| formula | space group | theory | result |
|---|---|---|---|
| Hf8C3P2N3 | P-3m1 | r²SCAN | zz component of the P electric-field-gradient tensor in its principal axis system 0.32 ×10²¹ V/m²; asymmetry parameter of the electric field gradient at P 0.00 |
| NbNi4In intermetallic | Cmcm | r²SCAN | zz component of the Nb electric-field-gradient tensor in its principal axis system -5.89 ×10²¹ V/m²; asymmetry parameter of the electric field gradient at Nb 0.86; magnitude of the Nb quadrupole coupling constant 45.5 MHz; position of the highest-frequency peak in the niobium NQR spectrum 7.11 MHz; zz component of the In electric-field-gradient tensor in its principal axis system -15.5 ×10²¹ V/m²; asymmetry parameter of the electric field gradient at In 0.14 |
| Ba7SiO4(BO3)3Br | P63mc | r²SCAN | zz component of the Br electric-field-gradient tensor in its principal axis system -4.66 ×10²¹ V/m²; asymmetry parameter of the electric field gradient at Br 0.00; magnitude of the Br quadrupole coupling constant 34.8 MHz; position of the highest-frequency peak in the bromine NQR spectrum 17.4 MHz |
| Ba2Au3ZnSn4 intermetallic | P-4m2 | r²SCAN | zz component of the Ba electric-field-gradient tensor in its principal axis system 4.43 ×10²¹ V/m²; asymmetry parameter of the electric field gradient at Ba 0.45; magnitude of the Ba quadrupole coupling constant 25.3 MHz; position of the highest-frequency peak in the barium NQR spectrum 13.1 MHz; zz component of the Zn electric-field-gradient tensor in its principal axis system -3.20 ×10²¹ V/m²; asymmetry parameter of the electric field gradient at Zn 0.00 |